- NaAlPo2 (I4/mcm): DFT (r2SCAN) electronic permittivity 8.44